First-principles data

monoclinic CrPSeS3 [C2/m], at 300 K by r2SCAN+rVV10 -> ω at 50% κ_ph accumulation 46 cm^-1, ω at 90% κ_ph accumulation 123 cm^-1